DFT results

DFT-PBEsol predicts that the hexagonal MoP (112̄0) surface (8.0 Å thick) has a surface energy of 2.7 J/m².
SevenNet-0 (machine-learned potential) predicts that the Y₂O₂Te (100) surface in #139 (3.9 Å thick) has a surface energy of 0.7 J/m².
DFT-PBEsol gives the rock-salt ScN (001) surface in #225 (8.9 Å thick) a surface energy of 1.4 J/m².
DFT-PBEsol gives the Na₃Cl₂Br (110) surface in #139 (8.6 Å thick) a surface energy of 0.2 J/m².